First-principles data

With vdW-DF3-opt1, we obtain for Sc₂Ru₃Ni intermetallic (R-3m) a density of states within about 0.2 eV of the Fermi level of 0.706 states/eV per atom.
With HSE06, we obtain for Zr₂VRh intermetallic (P4/mmm) a density of states within about 0.2 eV of the Fermi level of 0.816 states/eV per atom, a mean Fermi velocity of 3.967 10⁵ m/s, an elastic constant C11 of 161.9 GPa, an elastic constant C12 of 210.6 GPa, an elastic constant C13 of 104.8 GPa and an elastic constant C33 of 233.6 GPa.
With PBEsol, we obtain for Mg₄IrCu intermetallic (I422) a density of states within about 0.2 eV of the Fermi level of 0.227 states/eV per atom, a shear modulus (Hill average) of 39.10 GPa, a Young's modulus (Hill average) of 99.30 GPa, an elastic constant C11 of 105.5 GPa, an elastic constant C12 of 67.13 GPa and an elastic constant C13 of 41.55 GPa.
With PBEsol, we obtain for In₄BSb₅ (R3m) a density of states within about 0.2 eV of the Fermi level of 0.099 states/eV per atom.
Calculations on Hf₂RuPd intermetallic (P4/mmm) with LDA yield a density of states within about 0.2 eV of the Fermi level of 0.709 states/eV per atom and a mean Fermi velocity of 4.717 10⁵ m/s.
Calculations on TaRh₂Al₃ intermetallic (P4mm) with LDA (remark: doubtful: the average over energy may be far from the value at the Fermi level itself, and can even change the other way) yield a density of states within about 0.2 eV of the Fermi level of 0.495 states/eV per atom.
With rev-vdW-DF2, we obtain for ordered In₀.₂Ga₀.₈As₀.₄Sb₀.₆ (R3m) a density of states within about 0.2 eV of the Fermi level of 0.032 states/eV per atom.
With MVS, we obtain for Ga₂Al₂PBi₃ (R3m) a density of states within about 0.2 eV of the Fermi level of 0.044 states/eV per atom.
Calculations on TaNbPd2 (P4mm) with HSE06 yield a density of states within about 0.2 eV of the Fermi level of 0.430 states/eV per atom and a mean Fermi velocity of 5.517 10⁵ m/s.
Calculations on Ba4GeP (P4/mmm) (+3.6% shear strain between [110] and [001]) with HISS yield a density of states within about 0.2 eV of the Fermi level of 0.545 states/eV per atom, an energy relative to the unstrained cell of 1.411 meV/atom and a shear stress of 0.313 GPa.
Calculations on Cu3WAs2 (P-4m2) with r2SCAN yield a density of states within about 0.2 eV of the Fermi level of 0.282 states/eV per atom.
Calculations on Sn₂VSe₄Te₂ (C2/m) (cell parameters taken from VPt₂Se₄Te₂) with r2SCAN+rVV10 yield a density of states within about 0.2 eV of the Fermi level of 0.505 states/eV per atom, a spin polarisation near the Fermi level of 34.61 % and a largest spin moment on one atom of 1.855 μB.